| Formula | Space group | System | experiment | Theory | Remark | γ_surf [J/m^2] |
|---|---|---|---|---|---|---|
| orthorhombic Y₂Ni₂Ga (0 1 0) | Immm | 5.3 Å thin film | - | PET-OMat-S (machine-learned potential) | - | 1.26 |
| rhombohedral Fe₂Ir₃ (101̄1) | R3̄m | 4.6 Å thin film | - | r2SCAN | - | 2.68 |
| KAs | P212121 | (001) surface, 17.3 Å film | - | WC | doubtful: it includes the strain energy of another functional's geometry | 0.23 |
| orthorhombic Cu₂SnS₃ (0 1 0) | Fdd2 | 11.4 Å thin film | - | r2SCAN | - | 0.50 |
| rhombohedral CaYTeSe (112̄0) | R3m | 6.3 Å thin film | - | r2SCAN | - | 0.81 |
| rhombohedral CuGeAsS (112̄0) | R3m | 3.8 Å thin film | - | HSE06 | doubtful: it includes the strain energy of another functional's geometry | 0.43 |
| MnFeNiGa | F-43m | (110) surface, 4.0 Å film | - | LDA | doubtful: it includes the strain energy of another functional's geometry | 2.76 |
| rhombohedral Ru (0001) | R3̄m | 4.3 Å thin film | - | PBEsol | - | 2.83 |
| α-PbO2-type TiO₂ (1 1 0) | - | 10.5 Å thin film | TiO2 (rutile, P42/mnm): mean surface energy 2.2 J/m² (surface enthalpy) | PBEsol | - | 0.99 |
| rhombohedral KAsF₆ (112̄0) | R3̄m | 3.7 Å thin film | - | r2SCAN | - | 0.12 |
| ZnAl4As4Se | R3m | (11-20) surface, 8.0 Å film | - | r2SCAN | - | 0.76 |
| tetragonal Cd₅Se₃Te₂ (1 0 0) | I4̄m2 | 4.4 Å thin film | - | PET-OMat-S (machine-learned potential) | - | 0.18 |